| Formula | Case | Functional | Remark | Solute segregation energy from its most stable site in bulk Mo to the most favourable segregation site (negative for exothermic segregation) [eV] |
|---|---|---|---|---|
| carbon at a Σ3 (110) twist grain boundary in body-centered cubic molybdenum | solute coverage 1.19 atoms/nm² | r2SCAN | this method missed its lab check | -1.27 |